Ba4Pt3Cu in Pmm2
functional: DFT-r2SCAN
ε″ (interband, 0.5 eV): 11
ε″ (interband, 0.75 eV): 8.7
ε″ (interband, 1 eV): 13
ε″ (interband, 1.25 eV): 15
ε″ (interband, 1.5 eV): 17
ε″ (interband, 2 eV): 11

BaAg3Cd2 in P6/mmm
functional: DFT-r2SCAN
ε″ (interband, 0.5 eV): 56
ε″ (interband, 0.75 eV): 43
ε″ (interband, 1 eV): 39
ε″ (interband, 1.25 eV): 27
ε″ (interband, 1.5 eV): 18
ε″ (interband, 2 eV): 8.2

Cs3Ag2CaBr9 in P-3m1
functional: r2SCAN+rVV10
ε″ (interband, 3 eV): 0.05
ε″ (interband, 5 eV): 0.55

MgRh5Ga4 in P4/mmm
functional: DFT-r2SCAN
ε″ (interband, 3 eV): 13
ε″ (interband, 5 eV): 4.9

ZrTi2Co in Cmcm
functional: DFT-r2SCAN
ε″ (interband, 0.5 eV): 44
ε″ (interband, 0.75 eV): 32
ε″ (interband, 1 eV): 32
ε″ (interband, 1.25 eV): 35
ε″ (interband, 1.5 eV): 30
ε″ (interband, 2 eV): 27

Mg6ZnSn in P4/mmm
functional: DFT-r2SCAN
ε″ (interband, 3 eV): 8.6
ε″ (interband, 5 eV): 1.4

ScCuAuZn in F-43m
functional: DFT-r2SCAN
ε″ (interband, 3 eV): 7.2
ε″ (interband, 5 eV): 8.4

Mg3InTe4 in I-42m
functional: r2SCAN+rVV10
ε″ (interband, 3 eV): 4.8
ε″ (interband, 5 eV): 15

TaFeRuGe in F-43m
functional: DFT-r2SCAN
ε″ (interband, 3 eV): 26
ε″ (interband, 5 eV): 16

FePd5Zn4 in P4/mmm
functional: DFT-r2SCAN
ε″ (interband, 3 eV): 11
ε″ (interband, 5 eV): 6.8

MgHf3Pd4 in P4/mmm
functional: DFT-r2SCAN
ε″ (interband, 3 eV): 7.2
ε″ (interband, 5 eV): 10

Au6Zn12Ga in R-3
functional: DFT-r2SCAN
ε″ (interband, 0.5 eV): 109
ε″ (interband, 0.75 eV): 61
ε″ (interband, 1 eV): 54
ε″ (interband, 1.25 eV): 49
ε″ (interband, 1.5 eV): 42
ε″ (interband, 2 eV): 33